First-principles data

When a neutral Pd vacancy in BaPd4SnP2 (space group P4/mmm) (32-atom cell, from the pure elements) is calculated with r2SCAN+SOC (remark: doubtful: it includes the strain energy of another functional's geometry), the formation energy is 1.36 eV. When a neutral H interstitial in HfTa4Nb2C7 (space group P-1) (28-atom cell, from the pure elements) is calculated with r2SCAN, the formation energy is 1.75 eV. When a neutral aluminum antisite on the ruthenium site in RuPtZnAl (space group #216) (supercell size: 32 atoms, reference: pure elements) is calculated with HSE06 (remark: doubtful: it includes the strain energy of another functional's geometry), the formation energy is 0.55 eV. We ran PBEsol on a neutral platinum antisite on the rhodium site in Ru2RhPt (space group #99) (supercell size: 32 atoms, reference: pure elements) and found that its formation energy is -0.13 eV. We ran PBEsol on the neutral hydrogen interstitial in Ga5AlN3P3 (space group #8) (supercell size: 36 atoms, reference: pure elements) and found that its formation energy is 1.46 eV. When a neutral missing nitrogen atom (next to 2 Mg, 2 Sc and 1 Sn) in MgSc2SnN4 (space group #25) (supercell size: 32 atoms, reference: pure elements) is calculated with r2SCAN, the formation energy is 2.30 eV. When the neutral carbon interstitial in Sr2NiCuAs2 (space group #187) (supercell size: 24 atoms, reference: pure elements) is calculated with MACE-MPA-0 (machine-learned potential), the formation energy is 2.60 eV. When a neutral missing scandium atom (next to 1 Cu and 1 Ru) in Sc8RuCu2 (space group #2) (supercell size: 33 atoms, reference: pure elements) is calculated with BEEF-vdW (remark: doubtful: it includes the strain energy of another functional's geometry), the formation energy is 1.77 eV. When a neutral O vacancy (site 5 of 7) in Mg2Nb2O7 (space group P-1) (44-atom cell, from the pure elements) is calculated with SevenNet-0 (machine-learned potential), the formation energy is 5.49 eV. We ran mBEEF on a neutral missing indium atom (site 2 of 2) in Ag15In4Bi (space group #123) (supercell size: 40 atoms, reference: pure elements) (remark: doubtful: it includes the strain energy of another functional's geometry) and found that its formation energy is 0.71 eV. When a neutral missing hafnium atom in HfSiC2 (space group #115) (supercell size: 32 atoms, reference: pure elements) is calculated with HSE06 (remark: doubtful: it includes the strain energy of another functional's geometry), the formation energy is 4.33 eV. When a neutral missing aluminum atom in YCu3Al2 (space group #191) (supercell size: 54 atoms, reference: pure elements) is calculated with rev-vdW-DF2 (remark: doubtful: it includes the strain energy of another functional's geometry), the formation energy is 1.46 eV.